DFT results

With DFT-r2SCAN, we obtain for a (001)-oriented InNi2Tb2 surface (Cmmm, no. 65) (top layer a half layer of Tb, then Ni2In) a work function φ of 3.0 eV. Calculations on a (111)-oriented A15 Nb3Pt surface (top layer 3 Nb, then Pt) with DFT-r2SCAN yield a work function φ of 3.8 eV. Calculations on a (11-1)-oriented As4Ba3Si2 surface (C2/c, no. 15) (top layer Ba, then As) with r²SCAN+rVV10 yield an E_surf of 0.7 J m⁻². With DFT-r2SCAN, we obtain for the (001) surface of Zr6Zn5Ga (Immm) (ending in Zr2Zn2 over Zr2ZnGa) an E_surf of 1.8 J m⁻². Calculations on a (010)-oriented CuLaSTe surface (P2_1/c, no. 14) (top layer La, then Te) with DFT-r2SCAN yield an E_surf of 0.8 J m⁻². With DFT-r2SCAN, we obtain for a (110)-oriented Ba2F8Sn surface (C2/m, no. 12) (top layer F, then Ba) an E_surf of 0.5 J m⁻². Calculations on a (10-11)-oriented La2MgO6Ru surface (R-3, no. 148) (top layer a half layer of Ru, then O) with DFT-r2SCAN yield a work function φ of 3.8 eV. Calculations on a self-trapped hole in Sn3O4 (P42/mbc) with DFT-r2SCAN yield a stabilisation energy of the self-trapped state of 0.19 eV, a height of the level above the top of the valence band of 0.86 eV and a lattice deformation energy of 0.67 eV. Calculations on a N-site vacancy in GeMgN2 (I-42d, no. 122) with DFT-HSE06 yield an E(0/-1) - E_VBM of 3.26 eV and an E_CBM - E(0/-1) of 0.70 eV. With r²SCAN with HSE06 band edges, we obtain for a La-on-Sr substitution in Ag2S4SiSr (I222, no. 23) (in the growth regime where the defect forms most readily) (remark: further charges may be stable) a midgap formation energy of 1.32 eV. With DFT-r2SCAN, we obtain for CsF6Ni2 (Fd-3m, no. 227) a minimum nickel–fluorine bond distance d_min of 1.92 angstrom and a minimum cesium–fluorine bond distance d_min of 3.10 angstrom. Calculations on N on O's site in Bi3(TeO6)(BO3) (P63) (site 6c at 0.12 0.58 0.72, in the growth that favours it most) with r²SCAN with HSE06 band edges yield a formation energy E_f of the defect with charge +3 for a Fermi level at the top of the valence band of 1.55 eV, a formation energy E_f of the defect with charge +2 for a Fermi level at the top of the valence band of 2.22 eV, a formation energy E_f of the defect with charge +1 for a Fermi level at the top of the valence band of 3.18 eV, a formation energy E_f of the defect with charge 0 for a Fermi level at the top of the valence band of 3.93 eV and a formation energy E_f of the defect with charge -1 for a Fermi level at the top of the valence band of 5.13 eV. Calculations on a (101)-oriented CoFeGe2Sr surface (I-4m2, no. 119) (top layer a half layer of Sr, then Co) with DFT-r2SCAN yield a work function φ of 2.4 eV. Calculations on a Sc-on-Mg substitution in AgAlMg2Se4 (I-42m, no. 121) with DD-RSH-CAM (remark: further charges may be stable) yield an E(+1/0) - E_VBM of 3.01 eV and an E_CBM - E(+1/0) of 0.69 eV. With r²SCAN with HSE06 band edges, we obtain for a Zn-site vacancy in Be3Te4Zn (P-43m, no. 215) (remark: further charges may be stable) an E(-1/-2) - E_VBM of 0.90 eV and an E_CBM - E(-1/-2) of 1.81 eV. Calculations on a (001)-oriented As2BaO8Sn surface (C2/m, no. 12) (top layer a half layer of Ba, then O) with DFT-r2SCAN yield an occupied surface-state energy referenced to the valence band top of 0.11 eV and a tensile surface stress τ averaged over in-plane directions of -0.5 N/m. With r²SCAN with HSE06 band edges, we obtain for C on N's site in Ba3Ca2Si2N6 (C2/c) (site 8f at 0.21 0.09 0.45, in the growth that favours it most) a formation energy E_f of the defect with charge +1 for a Fermi level at the top of the valence band of 1.60 eV, a formation energy E_f of the defect with charge 0 for a Fermi level at the top of the valence band of 1.88 eV and a formation energy E_f of the defect with charge -1 for a Fermi level at the top of the valence band of 3.19 eV. Calculations on a neutral P-site vacancy in La8PS3Te4 (R-3m, no. 166) (phosphorus chemical potential at its upper limit) with r²SCAN+rVV10 yield a defect formation energy of 4.8 eV. With DFT-r2SCAN, we obtain for a (0001)-oriented C3NSc8 surface (R-3m, no. 166) (top layer 4 Sc, then C3N) a work function φ of 4.3 eV. With DFT-r2SCAN, we obtain for Si at infinite dilution in Al10Mn3 (P6_3/mmc, no. 194) (remark: it replaces Al) an enthalpy of solution at saturation of 0.04 eV and a ΔV of -5.7 Å³ per solute atom. Calculations on a Ni-site vacancy in La2MgNiO6 (R-3, no. 148) with r²SCAN with HSE06 band edges (remark: further charges may be stable) yield a zero-phonon line energy E_ZPL for capture of an electron by the defect with charge -1 of 1.36 eV, a lattice relaxation energy for electron capture by the -1 charge state of 0.58 eV, a mean phonon energy ħω for electron capture at q = -1 of 44 meV, a lower-bound estimate of the Huang–Rhys parameter S for electron trapping in charge state -1 of 13.1, a classical barrier for nonradiative electron capture in the -1 charge state of 0.26 eV and a luminescence band maximum for radiative capture of an electron by the defect with charge -1 of 0.78 eV. With r²SCAN+rVV10, we obtain for Au(O2)F (C2221) a convex hull distance ΔE_hull of 145 meV atom⁻¹, a cohesion energy of 2.96 eV/atom, a density of 7.65 g/cm3 and a formation enthalpy with spin-orbit coupling of -0.367 eV/atom. With r²SCAN+rVV10, we obtain for FTeTl2 (C2/m, no. 12) a minimum thallium–fluorine bond distance d_min of 2.45 angstrom and a Te–Te nearest-neighbor distance of 2.80 angstrom. With DFT-HSE06, we obtain for Cl on O's site in ilmenite-type ZnGeO3 (R-3) an E(+1/0) - E_VBM of 4.40 eV and an E_CBM - E(+1/0) of 0.02 eV. Calculations on a (100)-oriented GdNaO2 surface (I4_1/amd, no. 141) (top layer GdNaO2, then GdNaO2) with DFT-r2SCAN yield a depth of empty surface states below the conduction band minimum of 0.76 eV and a tensile surface stress τ averaged over in-plane directions of 1.5 N/m. With DFT-r2SCAN, we obtain for a (110)-oriented Al7Ni3 surface (Im-3m, no. 229) (top layer a half layer of Al, then Ni) an E_surf of 1.6 J m⁻². Calculations on a (10-10)-oriented BaIr2O6 surface (P-31m, no. 162) (top layer a half layer of Ir, then a half layer of O, a half layer of O, a half layer of Ir and BaO2) with DFT-r2SCAN yield a work function φ of 5.9 eV. Calculations on the (11-21) surface of LaAuIn (P-62m) (ending in AuIn over La and, on the other side, ending in 2 Au over 2 La) with DFT-r2SCAN yield a surface energy averaged over both terminations of 0.94 J m⁻² and an isotropic part of the mean tensile surface stress of 1.2 N/m. With DFT-r2SCAN, we obtain for a (100)-oriented SiTh surface (Pnma, no. 62) (top layer Th, then Si) a work function φ of 2.7 eV. With DFT-r2SCAN, we obtain for a (101)-oriented BLiSi2 surface (P4_2/nmc, no. 137) (top layer Li, then 2 Si) an E_surf of 1.5 J m⁻². Calculations on a disordered solid solution of Mn0.75Sc0.25S (Fm-3m, no. 225) with DFT-r2SCAN yield a mixing enthalpy of 24.5 meV atom⁻¹, an Ω (regular solution model) of 0.262 eV per shared site, a density of 4.03 g/cm3 and a volume expansion relative to Vegard's rule of 0.2 %. With r²SCAN with HSE06 band edges, we obtain for a Cl-on-O substitution in O2Sc (C2/m, no. 12) (Wyck. 4i, x/a = 0.4, y/b = 0, z/c = 0.55) an unpaired electron number in the q = +1 state of 0.00, an unpaired electron number in the q = 0 state of 1 and an unpaired electron number in the q = -1 state of 0.00.